DFT results

We ran HSE on TiMnCrO6 (P312) (+2.4% shear strain between [0001] and [1-100]) (remark: not the ground state) and found that its maximum local spin moment is 2.911 μB.
When GaRhZr (P-6m2) is calculated with r²SCAN, the longitudinal acoustic velocity (polycrystalline average) is 5.086 km s⁻¹, the polycrystalline transverse sound velocity is 2.393 km s⁻¹ and the θ_D from the mean sound velocity is 312.9 K.
When HfFe2SrO6 (P-6m2) is calculated with DFT-LDA, the magnetic moment is 0.98 μ_B/atom.
We ran DFT-LDA on bismuth-IV (-2.25% (010) biaxial strain, out-of-plane dimension fixed) and found that its average DOS within approximately ±0.2 eV of the Fermi level is 0.532 states/eV per atom.